We ran HSE06 (partly with r2SCAN force constants) + T-matrix and Boltzmann transport on Y on Si's site in 4H-SiC (space group P63mc) (4H polytype, quasi-cubic (k) Si site, neutral, 1 unpaired electron, 1e20 defects/cm³, averaged over directions) (remark: the same calculation in r2SCAN missed its lab check; leaves out scattering by the defect's spin or reorientation; rough, as its electronic state depends on the k-points) and found that its phonon thermal conductivity degradation (T = 300 K) is 69 % and its 1/κ_defective − 1/κ_pristine at 300 K is 4.8 m K/kW. We ran PBEsol (partly with r2SCAN force constants) + T-matrix and Boltzmann transport on Ir on Ga's site in beta-Ga2O3 (space group C2/m) (octahedral Ga site, neutral, 1e20 defects/cm³, averaged over directions) (remark: the same calculation in r2SCAN missed its lab check; probably a little high, from the phonon mesh) and found that its phonon thermal conductivity degradation (T = 300 K) is 9.7 % and its 1/κ_defective − 1/κ_pristine at 300 K is 6.3 m K/kW.